Computed values

formula; system; theory; remark; result
amorphous SiO₂ with 4.1×10¹⁴ OH/cm²; "bis(ethylcyclopentadienyl)ruthenium adsorbed on a full inhibitor layer of tris(dimethylamino)(methyl)silane (bound by SiMe(NMe2)3 + H* → SiC5H15N2* + C2H7N; 1.4 per nm²), less one molecule per cell,, 1.45 nm² periodic slab model"; ωB97M-V//r2SCAN+rVV10; "not checked against measurements; one patch of a glass that a learned potential made; the slab has a lower form"; adsorption energy for molecular (undissociated) adsorption, negative if favorable -1.25 eV
single gas-phase pair of neutral Mg and Cd atoms; unrestricted formalism, lowest electronic state obtained; scalar-relativistic r2SCAN; -; "expectation value of S² at a separation of 0.5 Å 0.00; expectation value of S² at a separation of 0.6 Å 0.00; expectation value of S² at a separation of 0.7 Å 0.00; expectation value of S² at a separation of 0.8 Å 2.01; expectation value of S² at a separation of 0.9 Å 6.00; expectation value of S² at a separation of 1 Å 2.31"